Computed values

Q: What does DFT (PBEsol) give for dicobalt boride (Co2B) (No. 140) ((001) in-plane biaxial strain of +1.2%)?
A: The energy relative to the unstrained cell is 3.796 meV/atom and the mean in-plane stress, positive in tension is 5.604 GPa.

Q: What does PET-MAD-S 1.6 (machine-learned potential) give for Ag10AuPt (No. 8) (uniaxial strain ∥ [010]: +1.6%)?
A: The energy relative to the unstrained cell is 1.609 meV/atom and the uniaxial stress, positive in tension is 1.881 GPa.

Q: What does PET-OMat-S (machine-learned potential) give for RhIrCr6 (No. 200) ((001) in-plane biaxial strain of -2%)?
A: The energy relative to the unstrained cell is 14.32 meV/atom and the mean in-plane stress, positive in tension is -9.451 GPa.

Q: What does SevenNet-0 (machine-learned potential) give for ZnAgGd2 (No. 123) ((001) in-plane biaxial strain of +2%)?
A: The energy relative to the unstrained cell is 3.477 meV/atom and the mean in-plane stress, positive in tension is 1.156 GPa.